Computed values

We ran PBEsol on CdSn₂As₂ [R3̄m, No. 166] (+4.5% shear, axes [112̄0] and [11̄00]) and found that its electronic density of states near the Fermi level (within about 0.2 eV) is 0.283 states/eV per atom, its strain energy Es is 4.475 meV atom⁻¹ and its shearing stress (τ) is 1.354 GPa.
When Pb₂HgSnSe₄ [P2/m, No. 10] is calculated with rVV10, the electronic density of states near the Fermi level (within about 0.2 eV) is 0.162 states/eV per atom.
We ran SCAN+rVV10 on TiTaWGa [F4̄3m, No. 216] (remark: doubtful: the average over energy may be far from the value at the Fermi level itself, and can even change the other way) and found that its electronic density of states near the Fermi level (within about 0.2 eV) is 0.355 states/eV per atom.
We ran r2SCAN on YLaAl₄ [F4̄3m, No. 216] (using the YScAl₄ cell parameters) and found that its electronic density of states near the Fermi level (within about 0.2 eV) is 0.605 states/eV per atom.
When Ba₂Pd₂SiGe₅ [Amm2, No. 38] is calculated with PBEsol, the electronic density of states near the Fermi level (within about 0.2 eV) is 0.352 states/eV per atom.
When Sr₂Cd₄AlInSi₂ [C2, No. 5] (0.5 GPa) is calculated with HISS, the electronic density of states near the Fermi level (within about 0.2 eV) is 0.184 states/eV per atom.
When ZrAgAl [P6̄m2, No. 187] is calculated with AM05, the electronic density of states near the Fermi level (within about 0.2 eV) is 0.711 states/eV per atom and the average Fermi velocity is 3.527 10⁵ m/s.
We ran r2SCAN+SOC on Zn4SnSe5 [I4/mmm] (on the lattice of Cd4SnSe5) and found that its electronic density of states near the Fermi level (within about 0.2 eV) is 0.181 states/eV per atom.
When CaOs₂As₂ [I4/mmm, No. 139] is calculated with MS-B86bl, the electronic density of states near the Fermi level (within about 0.2 eV) is 0.319 states/eV per atom.
When Cu₂CdPbS₂Se₂ [C2, No. 5] is calculated with r2SCAN, the electronic density of states near the Fermi level (within about 0.2 eV) is 0.218 states/eV per atom.
When Ba₂Rh₂Al [R3̄m, No. 166] is calculated with MVS, the electronic density of states near the Fermi level (within about 0.2 eV) is 0.545 states/eV per atom.
When Y₂AlSi₂ [Immm, No. 71] (+1% isotropic strain within the (001) plane) is calculated with SCAN+rVV10, the electronic density of states near the Fermi level (within about 0.2 eV) is 0.463 states/eV per atom.